Simulation summary

## reaction Hf(MeCp)2N* → Hf(MeCp)2* + N* on Hf/N-terminated HfN(100)
harmonic transition-state theory on optB88-vdW//rev-vdW-DF2 results
remark: the same calculation in rev-vdW-DF2 missed its lab check on barriers; the barrier may be far too high, as the path may not begin at the reactant's lowest pose
log10 of the backward rate constant in s⁻¹ (300 °C, per site at unit coverages): 9.7